First-principles data

r2SCAN predicts that monoclinic Ti2Fe2Sr4O11 (Cc, monoclinic) has a net magnetization of 0.0 μ_B/atom. HSEsol predicts that Na2AuP (Cmcm) has a net magnetization of 0.0 μ_B/atom. r²SCAN+U predicts that cubic Fe2Y3B3O12 (Ia-3d, cubic) has a net magnetization of 0.0 μ_B/atom. PBE gives tetragonal InIr2Nb2Sb (I-42d, tetragonal) a net magnetization of 0.0 μ_B/atom.